First-principles data

Zr adatom on Re(0001) by r²SCAN+rVV10 -> distance to the nearest Re atom (at the easiest hop's saddle) 2.51 Å, height above the clean surface's outermost atom (at the easiest hop's saddle) 2.06 Å, Bader charge (at the easiest hop's saddle) 1.08 e, magnitude of its Hirshfeld spin moment (at the easiest hop's saddle) 0.10 μB